DFT results

Ir (space group Fm-3m), Li on Ir's site at the coherent twin boundary on (111) / DFT (r2SCAN) (remark: this method missed its lab check) / change in the fault energy per 1% of sites (estimated for a dilute random solution): -10.5 mJ/m²